| Compound | Symmetry | System | Functional | Remark | E_surf [J/m^2] |
|---|---|---|---|---|---|
| monoclinic PtSbAs(010) slab | P2_1/c, #14 | 9.4-Å-thick slab | r²SCAN+SOC | doubtful: it includes the strain energy of another functional's geometry | 1.05 |
| monoclinic Cu4Ni3(100) slab | C2/m, #12 | 8.2-Å-thick slab | PET-OMat-S (machine-learned potential) | - | 1.92 |
| trigonal In2AgSc3(10-10) slab | P-3m1, #164 | 12.8-Å-thick slab | HSE | doubtful: it includes the strain energy of another functional's geometry | 1.21 |
| tetragonal RhTi2Si2(100) slab | P4/mbm, #127 | 9.1-Å-thick slab | vdW-DF3-opt1 | doubtful: it includes the strain energy of another functional's geometry | 2.47 |
| trigonal Hf2CN4(10-11) slab | P-3m1, #164 | 8.5-Å-thick slab | vdW-DF-C09 | - | 1.21 |
| orthorhombic IrYSi(010) slab | Pnma, #62 | 6.3-Å-thick slab | HSE | doubtful: it includes the strain energy of another functional's geometry | 1.95 |
| Sr2CaAg6 | P6/mmm | (10-10) surface, 7.1 Å film | GGA-PBEsol | - | 0.82 |
| rhombohedral AlZn2Ba(11-20) slab | R-3m, #166 | 6.6-Å-thick slab | GGA-PBEsol | - | 0.74 |